{"formula": "CsAgNiF6 (cesium silver nickel fluoride)", "sg": "#74", "xc": "r2SCAN+U", "formation energy [eV per atom]": -2.04}
{"formula": "intermetallic Mn6PdAu2", "sg": "#69", "xc": "r2SCAN", "formation energy [eV per atom]": -0.34}
{"formula": "Li3Y2P3 (lithium yttrium phosphide)", "sg": "#166", "case": "start: HSE06", "xc": "G0W0@HSE06", "least direct gap by G0W0 from HSE06 [eV]": 1.70, "excess of the least direct gap over the band gap by G0W0 from HSE06 [eV]": 1.07}
{"formula": "TmAgTe2 (thulium silver telluride)", "sg": "#122", "xc": "r2SCAN+rVV10", "formation energy [eV per atom]": -0.82}